Calculated properties

Q: What does PET-OMat-S (machine-learned potential) give for CoPtNi$_{6}$ (space group P4/mmm)?
A: The lowest zone-centre optic mode frequency (negative when imaginary) is 114.9 cm⁻¹.